Computed values

formula & symmetry & method & plasma frequency [eV] & √⟨v_F²⟩ [×10⁵ m/s] & λ × ρ_0 [×10⁻¹⁶ Ω m²] & plasma frequency along the direction where it is lowest [eV] & ω_p,max [eV] & ρ × λ (best axis) [×10⁻¹⁶ Ω m²] \\
\hline
Zr2Mn3Fe & C2 & DFT-r2SCAN & 1.97 & 1.56 & 20.9 & 1.88 & 2.07 & 19.7 \\
ScZn3 & Cmcm & DFT-r2SCAN & 5.08 & 6.18 & 12.6 & 4.30 & 5.84 & 9.32 \\
FeCo5 & C2/m & DFT-r2SCAN & 7.30 & 5.51 & 6.77 & 7.18 & 7.37 & 6.13 \\
Nb2Ni9Au & P4/mmm & DFT-r2SCAN & 2.72 & 3.63 & 26.3 & 1.66 & 3.11 & 20.4 \\
Cr5P3 & P6_3/mcm & DFT-r2SCAN & 2.01 & 1.66 & 22.9 & 1.74 & 2.46 & 16.5 \\
LaHfSb & I4/mmm & r2SCAN+rVV10 & 2.62 & 3.16 & 25.1 & 1.32 & 3.07 & 18.7 \\
Ba2NiZn4 & I4/mmm & DFT-r2SCAN & 2.52 & 2.98 & 25.8 & 2.35 & 2.85 & 19.9 \\
Y2GaBi & Cmcm & r2SCAN+rVV10 & 2.28 & 4.15 & 41.2 & 1.37 & 2.65 & 31.2 \\
LaNiZn & P-62m & DFT-r2SCAN & 3.52 & 3.57 & 15.4 & 3.07 & 4.29 & 10.3 \\
Y2ZrIr3 & P63/mmc & DFT-r2SCAN & 2.87 & 3.48 & 24.1 & 2.15 & 3.93 & 16.7 \\
MnNiRh4Ga2 & P4/mmm & DFT-r2SCAN & 3.96 & 5.38 & 23.0 & 3.87 & 4.01 & 21.7 \\
Sr3Ga4Al7 & C2/m & DFT-r2SCAN & 3.74 & 6.47 & 24.5 & 3.17 & 4.13 & 19.8 \\